[PET-OMat-S (machine-learned potential)] Ga₅P₃As₂ (#8): bulk modulus B = 68 GPa
[PBE] elpasolite Cs₂LiLaCl₆: bulk modulus B = 18 GPa
[PBEsol] Mg₆S₅Te (#156): bulk modulus B = 53 GPa
[LDA] MgGeN2 (P3m1): bulk modulus B = 144 GPa
[rVV10] TiCoCl₆ (#146): bulk modulus B = 21 GPa
[PET-OMAD-S (machine-learned potential)] NaLiSiH₆ (#216): bulk modulus B = 31 GPa
[PBEsol] SnSi₇ (#115): bulk modulus B = 82 GPa
[vdW-DF-C09] TlRbH₂ (#123): bulk modulus B = 22 GPa
[SevenNet-0+D3(BJ) (machine-learned potential)] HfSiN₂O (#9): bulk modulus B = 130 GPa
[PBE] CdMnS₂ (#164) (remark: not the ground state): bulk modulus B = 76 GPa
[LDA] YScGaN₃ (#156): bulk modulus B = 209 GPa
[PBEsol] Al₂PAs (#115): bulk modulus B = 79 GPa